Computed values

r2SCAN, from the Fermi surface gives Lu4GeAs3 in Pm-3m a mean plasma frequency of 3.53 eV.
r2SCAN, from the Fermi surface predicts that N4 Y3 Zr1 in Cmmm has a mean plasma frequency of 4.87 eV.
r2SCAN, from the Fermi surface gives Cu1 Hf1 Sc1 in I4mm a mean plasma frequency of 3.46 eV.
r2SCAN+rVV10, from the Fermi surface gives Nb2 S6 Ta1 Tl2 in R32 a mean plasma frequency of 2.08 eV.
r2SCAN, from the Fermi surface gives Pt1 Zn4 in P2$_1$3 a mean plasma frequency of 4.81 eV.
r2SCAN, from the Fermi surface predicts that N2 Ta1 Ti1 in P4/mmm has a mean plasma frequency of 9.57 eV.
r2SCAN+rVV10, from the Fermi surface predicts that rock salt yttrium monotelluride in Fm$\bar{3}$m has a mean plasma frequency of 5.93 eV.
r2SCAN, from the Fermi surface predicts that Pa3 Ru1 Sn3 Tc2 in P$\bar{6}$2m has a mean plasma frequency of 1.97 eV.